Calculated properties

Q: What does HSE06+rVV10 on r²SCAN+rVV10 geometries give for one Ag atom on free-standing monolayer 1H-WSe2 with one W vacancy (remark: not checked against measurements; leaving the opening costs more)?
A: The penetration barrier from above, relative to the landing site is 0.06 eV and the permeation barrier through the sheet from the lower side, relative to the adsorption site where the atom lands is 0.06 eV.

Q: What does r²SCAN give for an O atom (bonded to 1 In and 2 Ga; 2.30 Å from the defect) at an O vacancy (charge 0; the missing O was bonded to 1 In and 3 Ga; nearest metals Ga at 1.3 Å, In at 2.2 Å, Ga at 2.4 Å, Ga at 3.0 Å and In at 3.5 Å) in amorphous In-Ga-O with In:Ga = 1:5 (remark: not checked against measurements; a learned potential made the glass; with the core hole its sign may differ)?
A: The O 1s binding energy shift in the initial-state approximation, relative to the O mean in the pristine film is -0.17 eV and the initial-state O 1s core-level binding energy shift relative to the same atom in the defect-free structure is -0.10 eV.

Task: estimate the RPBE//rev-vdW-DF2 result for the reaction 5/3 AlH3(N(CH3)3)(g) + MoCl5(g) → Mo(s) + 5/3 AlCl3(g) + 5/3 N(CH3)3(g) + 5/2 H2(g) (remark: this method missed its lab check, putting depositions too far uphill).
Answer: ΔE_rxn (electronic) -4.67 eV, reaction free energy ΔG(T = 200 °C, p_i = 1 bar for each gas) -6.64 eV, reaction free energy ΔG(T = 300 °C, p_i = 1 bar for each gas) -7.03 eV and reaction free energy ΔG(T = 400 °C, p_i = 1 bar for each gas) -7.41 eV

Q: What does r²SCAN+rVV10 give for the etch step (*O)SiF3 + H2(g) → *OH + SiHF3(g) (H2 breaking the last Si-O back bond; once the site has reacted with 2 HF) on α-cristobalite SiO2(101) surface with 4.9 single silanols/nm² (1.63 nm² cell)?
A: The slab HOMO energy vs. vacuum before the reaction step is -8.26 eV, the energy of the lowest unoccupied state of the initial slab, referenced to vacuum is -1.62 eV and the outward dipole moment of the cell at the TS relative to the unreacted surface is -0.51 e Å.

Task: estimate the HSE06 on r²SCAN geometries result for an O atom (bonded to 3 In; 3.87 Å from the defect) at interstitial H (charge -1; as a hydroxyl; nearest metals Ga at 2.4 Å, In at 2.6 Å, In at 2.7 Å, Ga at 2.8 Å and Ga at 2.9 Å) in amorphous In-Ga-O with In:Ga = 1:1 (remark: such values missed their lab check; a learned potential made the glass; the structure isn't a minimum in HSE06; metals trap two of the electrons, and in HSE06 such forms are almost never as stable as charge +1; includes a lasting rearrangement of the glass; the sign means little, as η is near 1).
Answer: oxygen-17 quadrupolar coupling C_Q -5.11 MHz

Q: What does HSE06 (relaxed in HSE06) give for substitutional F on the O site in amorphous Ga-Zn-O (Ga:Zn = 2:1) (at an O site originally bonded to Ga at 1.80 Å, Ga at 1.84 Å, Zn at 2.13 Å) (remark: a learned potential made the glass; not checked against measurements; one site in one model; the ion has left its site, so it's more like an interstitial near a neutral vacancy)?
A: The (+/-) thermodynamic transition level below the conduction band edge is -0.12 eV.

Task: estimate the PBE0-D3(BJ) on r²SCAN+rVV10 geometries result for the reaction Zr-O + HCl → Zr-Cl + H-O of one molecule with one Zr-O bond in ZrO2 (amorphous) (at one 1.94 Å bond picked for a low transition state and for a low product, with the attacked Zr bonded to 6 O, and the leaving O to 2 Zr at an angle of 150° to the bond) (remark: a learned potential made the glass; the molecule falls apart with no barrier).
Answer: calculated band gap E_g of the simulation cell (Γ point, product) 5.95 eV

Q: What does r²SCAN+rVV10 give for SOCl2/hydroxylated anatase TiO2(001), terminal OH density 4.7 nm⁻² (coverage 0.78 per nm², intact) (remark: the real surface's reconstruction is left out)?
A: The closest H···O hydrogen-bonding contact, surface O-H as donor is 2.01 Å, the largest change in d(S–Cl) from the free to the adsorbed molecule is -0.017 Å and the largest change in d(S–O) from the free to the adsorbed molecule is 0.010 Å.